First-principles data

Task: estimate the optB88-vdW result for Sr4Mg3 (Cmmm).
Answer: DOS within ~0.4 eV of E_F 1.095 states/eV per atom

Q: What does DFT-r2SCAN give for orthorhombic Co₆Mn₅Ge (No. 71)?
A: The DOS within ~0.4 eV of E_F is 0.637 states/eV per atom, the spin polarization near E_F is 61.53 % and the largest local spin magnetic moment μ_spin is 3.140 Bohr magnetons.

Q: What does MS0 give for the (0001) surface of rhombohedral BiYO₃ (No. 148) (t_film = 9.8 Å)?
A: The conduction band minimum below the vacuum level is 3.45 eV.

Q: What does DFT-r2SCAN give for Sc4Mn4Si3Ge (Pm)?
A: The avg. distance from Si to its 9 NNs is 2.691 angstrom and the avg. distance from Ge to its 9 NNs is 2.720 angstrom.

Task: estimate the PET-OMat-S (machine-learned potential) result for orthorhombic Zn₂AuPdSr₂ (No. 26).
Answer: volume 23.7 A^3/atom

Task: estimate the DFT-r2SCAN result for the La_Ca defect (site 2 of 3) in orthorhombic ordered Sr₀.₃₇₅Ca₀.₆₂₅ (No. 65) (sublattice concentration 1/20).
Answer: unit cell dimension a 11.54 angstrom, b 11.57 angstrom, c lattice constant 5.718 angstrom, mean distance between the dopant and its 12 nearest neighbours 4.057 angstrom and change in cell volume per atom -0.347 %

Task: estimate the DFT-PBEsol result for the (110) surface of tetragonal AlMn₅Nb₄ (No. 123) (t_film = 8.6 Å).
Answer: surface energy σ 2.60 J/m^2

Task: estimate the r2SCAN+SOC result for the (11-20) surface of CsCaSbCl6 (P312) (10.5 Å film) (remark: doubtful: it includes the strain energy of another functional's geometry).
Answer: surface energy σ 0.19 J/m^2

Q: What does DFT-r2SCAN give for the (112̄0) surface of rhombohedral ZnPtSrBa (No. 160) (t_film = 6.7 Å)?
A: The nearest-neighbor distance averaged over all atoms is 2.821 angstrom, the slab thickness between the outermost nuclei is 4.692 angstrom and the shortest interatomic distance d_min is 2.453 angstrom.

Task: estimate the GW (G0W0 from r2SCAN) result for monoclinic ordered In₀.₅Al₀.₅N (No. 8).
Answer: calculated largest E_g near the Fermi energy 2.423 eV and calculated energy separation between the highest filled and lowest empty states 2.423 eV
Experiment gives In0.5Al0.5N (alloy, wurtzite, P63mc) an optical gap of 2.56 eV (film, sputtered on sapphire, degenerate n-type 10^20-10^21 cm-3, Burstein-Moss shifted).

Q: What does DFT-PBEsol give for triclinic K₄AsP₃H₄ (No. 1) (remark: doubtful)?
A: The reciprocal of the direction-averaged inverse hole effective mass is 1.786 mₑ.

Task: estimate the DFT-PBEsol result for a neutral Ca-on-Se antisite (next to 3 Ca and 3 La) in Ca3La5Se8 (R-3m) (32-atom cell, from the pure elements).
Answer: defect formation enthalpy ΔH_f 6.52 eV

Q: What does DFT-HSE06 give for the N_O defect (next to 2 Ge) in melilite-type CuBa₂Ge₂O₇ (sublattice concentration 1/28) (remark: doubtful: it includes the strain energy of another functional's geometry)?
A: The substitutional energy is 5.03 eV.

Q: What does r2SCAN+rVV10 give for Ge substituting for Bi in Na2TaBiO6 (R3) (1 in 4)?
A: The net magnetic moment of the simulation cell (spin only) is 0.999 Bohr magnetons and the largest local spin magnetic moment μ_spin is 0.110 Bohr magnetons.

Task: estimate the SCAN+rVV10 result for monoclinic Ti₂WSiC₄ (No. 6).
Answer: DOS within ~0.4 eV of E_F 0.313 states/eV per atom

Q: What does DFT-PBEsol give for the Ge_As defect in hexagonal AuEuAs (No. 194) (sublattice concentration 1/8)?
A: The unit cell dimension a is 4.421 angstrom, the c lattice constant is 7.984 angstrom, the mean distance between the dopant and its 3 nearest neighbours is 2.501 angstrom and the change in cell volume per atom is -0.010 %.

Q: What does DFT-PBEsol give for tetragonal Pt₆CoMn (No. 123) (remark: not the ground state)?
A: The DOS within ~0.4 eV of E_F is 1.127 states/eV per atom, the spin polarization near E_F is -21.56 % and the largest local spin magnetic moment μ_spin is 3.759 Bohr magnetons.

Q: What does DFT-HSE06 give for Sr2CoPtO6 (I4/m)?
A: The magnetic moment is 0.30 μ_B/atom.

Task: estimate the DFT-HSE06 result for the (100) surface of ZrGaSe (P4/nmm) (5.5 Å film).
Answer: workfunction 3.94 eV

Q: What does HSE03 give for rhombohedral Al₄PdIr₂La (No. 166)?
A: The DOS within ~0.4 eV of E_F is 0.328 states/eV per atom.

Q: What does PET-OMat-S (machine-learned potential) give for the Al_As[0] defect (site 6 of 6) in monoclinic Al₂GaAs₃ (No. 6) (24-atom simulation cell, with respect to the elemental phases)?
A: The defect formation enthalpy ΔH_f is 3.03 eV.

Q: What does DFT-r2SCAN give for rhombohedral IrBa₄S₆ (No. 167)?
A: The enthalpy of formation is -1.82 eV/atom.

Task: estimate the r2SCAN+rVV10 result for the Bi_Nb defect in double perovskite strontium aluminum niobate (sublattice concentration 1/4).
Answer: calculated largest E_g near the Fermi energy 2.807 eV and calculated energy separation between the highest filled and lowest empty states 2.807 eV

Q: What does DFT-PBEsol give for cubic SnInSr₂ (No. 225)?
A: The bulk modulus K is 33 GPa.

Task: estimate the DFT-PBEsol result for the (101) surface of tetragonal AgY₄ (No. 139) (t_film = 3.5 Å).
Answer: DOS within ~0.2 eV of E_F 2.252 states/eV per atom

Q: What does BEEF-vdW give for the Zr_Hf defect in tetragonal Au₄MnHf (No. 123) (sublattice concentration 1/4) (remark: doubtful: it includes the strain energy of another functional's geometry)?
A: The substitutional energy is -0.06 eV.

Task: estimate the DFT-HSE06 result for monoclinic ordered RbInSe₁.₅S₀.₅ (No. 6).
Answer: RbInS₂–RbInSe₂ mixing energy (R3̄m endmembers as reference) 6.882 meV per atom

Task: estimate the DFT-r2SCAN result for rhombohedral CuYF₆ (No. 148).
Answer: unit cell dimension a 5.185 angstrom and c lattice constant 14.19 angstrom

Q: What does DFT-HSE06 give for the V_Fe[0] defect in cubic GaFe₄Sc (No. 216) (24-atom simulation cell, with respect to the elemental phases) (remark: doubtful: it includes the strain energy of another functional's geometry)?
A: The defect formation enthalpy ΔH_f is 1.07 eV.

Q: What does SevenNet-0 (machine-learned potential) give for tetragonal Y₄Ge₂N (No. 139)?
A: The C44 is 22.10 GPa, the ν_VRH is 0.335, the polycrystalline longitudinal elastic wave velocity v_l is 4.939 km s⁻¹, the transverse acoustic velocity v_T in polycrystalline form is 2.458 km s⁻¹ and the Debye temperature (elastic) is 289.8 K.

Task: estimate the DFT-r2SCAN result for the (010) surface of orthorhombic Au₄TiMg (No. 65) (t_film = 4.3 Å).
Answer: DOS within ~0.2 eV of E_F 1.072 states/eV per atom

Q: What does optB86b-vdW give for hexagonal Cu₃Ti (No. 194) (remark: doubtful: it includes the strain energy of another functional's geometry)?
A: The enthalpy of formation is -0.02 eV/atom.